Simulation summary

CCSD(T)//ωB97X-D3(BJ) run on MoCl(OH)⁺ + Cl + 2e⁻ channel in electron ionization of gaseous MoCl2(OH) (remark: not checked against measurements) finished: thermodynamic energy threshold E_thr at 0 K = 11.98 eV
ωB97M-V//ωB97X-D3(BJ) run on gas-phase dissociative ionization e⁻ + SeMeBr → SeBr + CH3⁺ + 2 e⁻ (remark: not checked against measurements) finished: thermodynamic energy threshold E_thr at 0 K = 12.28 eV
PBE0-D3(BJ)//ωB97X-D3(BJ) run on the gas-phase ion-pair formation e⁻ + SO2Br2 → SOBr2⁺ + O⁻ + e⁻ (remark: not checked against measurements) finished: thermodynamic energy threshold E_thr at 0 K = 12.68 eV
CCSD(T)//ωB97X-D3(BJ) run on Nb(NH2)3⁺ + O + 2e⁻ channel in electron ionization of gaseous NbO(NH2)3 (remark: not checked against measurements; some of this molecule's thresholds have a large triples correction; a structure keeps a stray imaginary mode) finished: thermodynamic energy threshold E_thr at 0 K = 13.82 eV